r²SCAN+U+rVV10 gives the (201) surface of TiV2O6 [Cm] a surface energy per unit area of 0.88 J m⁻².
r²SCAN+rVV10 gives the (100) surface plane of Sr5Mn5O13 (strontium manganese oxide) [P4/m, No. 83] a surface energy per unit area of 1.41 J m⁻².
DFT (r2SCAN) predicts that the weberite-type Sm3TaO7 (011) surface [Cmcm, No. 63] has a surface energy per unit area of 1.03 J m⁻².
DFT (r2SCAN) predicts that the Ba9Sc2Si6O24 (01-15) surface [R-3, No. 148] (remark: perhaps lowered by a distortion) has a surface energy per unit area of 0.93 J m⁻².